Q: What does LAK on r²SCAN geometries give for a Zn atom (bonded to 4 O; 2.09 Å from the defect) at an O vacancy (charge +2; the missing O was bonded to 3 In and 1 Zn; nearest metals Zn at 2.1 Å, In at 2.3 Å, In at 2.4 Å, In at 2.6 Å and Ga at 3.8 Å) in amorphous 3:1:1 indium-gallium-zinc oxide (remark: such values missed their lab check; a learned potential made the glass)?
A: The quadrupole coupling C_Q of ⁶⁷Zn is -28.4 MHz.